Calculated properties

We ran optB88-vdW on Au6CuInSn8 [P-3m1, trigonal] (remark: doubtful) and found that its near-Fermi-level density of states (DOS, window half-width ≈ 0.4 eV) is 0.357 states/eV per atom.
We ran DFT-LDA on the (010) surface of CoPS [Pmn21] (4.4 Å film) (remark: doubtful: it includes the strain energy of another functional's geometry) and found that its specific surface energy is 1.98 J/m2.